First-principles data

Crystal & System & Theory & Remark & Result \\
\hline
wurtzite GaN & O interstitial defect, charge -2, atom: Ga with 1 O at 1.89 Å and 4 N at 2.02 to 2.05 Å, 1.9 Å from the defect & PBEsol ΔSCF on r2SCAN geometries & such values missed their lab check, which had only other elements & core-level Ga 2p binding-energy shift (relative to the perfect crystal) -1.33 eV \\
amorphous form of Ga$_{2}$O$_{3}$ & Ga atom (with a share of the trapped electrons; neighbours O at 1.86, 1.90 and 1.98 Å; nearest metal Ga at 2.36 Å; 3.91 Å from the defect) at an O vacancy holding one H (charge -1; as H on metal; the missing O was bonded to 3 Ga; nearest metals Ga at 1.6 Å, Ga at 1.9 Å, Ga at 2.4 Å, Ga at 3.2 Å and Ga at 3.5 Å) & LAK ΔSCF on r2SCAN geometries & not checked against measurements; a learned potential made the glass; metals trap two of the electrons, and in HSE06 such forms are almost never as stable as charge +1; without the cell's charged background, about 0.2 eV higher per unit of positive charge & core-level Ga 2p binding-energy shift (relative to its element's mean in the defect-free film) -0.32 eV \\
amorphous InGaZnO4 (cooled at 270 K/ps) & Ga atom (neighbours O at 1.90, 1.92, 1.94, 1.97 and 2.02 Å; nearest metal Ga at 2.83 Å), defect-free, quenched sample 6 & LAK ΔSCF on r2SCAN geometries & not checked against measurements; a learned potential made the glass & core-level Ga 2p binding-energy shift (relative to its element's mean in the defect-free film) 0.16 eV \\
amorphous In-Ga-Zn oxide (In:Ga:Zn = 1:3:6) & Ga atom (neighbours O at 1.85, 1.88 and 1.92 Å; H at 1.56 Å; nearest metal Zn at 2.88 Å; 1.56 Å from the defect) at interstitial H (charge -1; as H on metal; nearest metals Ga at 1.6 Å, Zn at 2.1 Å, In at 2.7 Å, Zn at 3.2 Å and Ga at 3.3 Å) & r2SCAN ΔSCF & not checked against measurements; a learned potential made the glass; usually not the lowest form at this charge; includes a lasting rearrangement of the glass; without the cell's charged background, about 0.2 eV higher per unit of positive charge & core-level Ga 2p binding-energy shift (relative to its element's mean in the defect-free film) 0.07 eV \\
amorphous gallium-zinc oxide (5:1 Ga:Zn) & Ga atom (with a share of the trapped electrons; neighbours O at 1.86, 1.88 and 1.93 Å; nearest metal Ga at 2.45 Å; 1.53 Å from the defect) at an O vacancy (charge 0; the missing O was bonded to 3 Ga; nearest metals Ga at 1.5 Å, Ga at 1.9 Å, Ga at 2.5 Å, Ga at 3.1 Å and Ga at 3.5 Å) & HSE06 ΔSCF on r2SCAN geometries & not checked against measurements; a learned potential made the glass & core-level Ga 2p binding-energy shift (relative to its element's mean in the defect-free film) -0.67 eV \\
amorphous multicomponent oxide with In, Ga and Zn cations in a mole ratio of 1:3:2 & Ga atom (neighbours O at 1.87, 1.91 and 1.92 Å; H at 1.62 Å; nearest metal Zn at 2.88 Å; 1.62 Å from the defect) at an O vacancy holding one H (charge +1; as H on metal; the missing O was bonded to 1 Ga and 3 Zn; nearest metals Ga at 1.7 Å, Zn at 2.1 Å, Zn at 2.1 Å, Zn at 2.3 Å and Ga at 3.0 Å) & r2SCAN ΔSCF & not checked against measurements; a learned potential made the glass; without the cell's charged background, about 0.2 eV higher per unit of positive charge & core-level Ga 2p binding-energy shift (relative to its element's mean in the defect-free film) 0.49 eV \\
amorphous indium-gallium oxide (3:1 In:Ga) & Ga atom (with a share of the trapped electrons; neighbours O at 1.87, 1.87 and 1.90 Å; nearest metal Ga at 2.58 Å; 1.6 Å from the defect) at an O vacancy (charge 0; the missing O was bonded to 1 In and 2 Ga; nearest metals Ga at 1.6 Å, Ga at 1.9 Å, In at 2.0 Å, Ga at 3.2 Å and In at 3.2 Å) & HSE06 ΔSCF on r2SCAN geometries & not checked against measurements; a learned potential made the glass & core-level Ga 2p binding-energy shift (relative to its element's mean in the defect-free film) -0.28 eV \\
amorphous indium-gallium oxide (1:1 In:Ga) & Ga atom (with a share of the trapped electrons; neighbours O at 1.86, 1.91 and 1.93 Å; nearest metal Ga at 2.43 Å; 2.97 Å from the defect) at interstitial H (charge -1; as a hydroxyl; nearest metals Ga at 2.4 Å, In at 2.6 Å, Ga at 2.9 Å, Ga at 3.0 Å and Ga at 3.1 Å) & r2SCAN ΔSCF & not checked against measurements; a learned potential made the glass; metals trap two of the electrons, and in HSE06 such forms are almost never as stable as charge +1; includes a lasting rearrangement of the glass; without the cell's charged background, about 0.2 eV higher per unit of positive charge & core-level Ga 2p binding-energy shift (relative to its element's mean in the defect-free film) -0.32 eV \\
amorphous gallium-zinc oxide (1:1 Ga:Zn) & Ga atom (neighbours O at 1.78, 1.84 and 1.91 Å; H at 1.67 Å; nearest metal Zn at 2.90 Å; 1.67 Å from the defect) at an O vacancy holding one H (charge -1; as H on metal; the missing O was bonded to 2 Ga and 2 Zn; nearest metals Zn at 1.9 Å, Ga at 2.1 Å, Ga at 2.1 Å, Zn at 2.2 Å and Zn at 3.2 Å) & r2SCAN ΔSCF & not checked against measurements; a learned potential made the glass; metals trap two of the electrons, and in HSE06 such forms are almost never as stable as charge +1; without the cell's charged background, about 0.2 eV higher per unit of positive charge & core-level Ga 2p binding-energy shift (relative to its element's mean in the defect-free film) 0.16 eV \\